First-principles data

At the r2SCAN+rVV10 level, a C atom (in C10H14IrO4; bonded to H and 2 C; one of 2 alike) of the adsorbed product of the step N-H* + Ir(acac)3 → N-Ir(acac)2* + Hacac on NH2/NH-terminated β-Si3N4(0001) with 6.0 NH2 nm⁻² and 6.0 NH nm⁻² (coverage 0.67 per nm²) (remark: the product may have lower forms) shows a C–H bond length of 1.08 Å, a carbon–carbon bond length of 1.40 Å and a perpendicular height above the outermost heavy atom of the adsorbate-free substrate of 3.5 Å.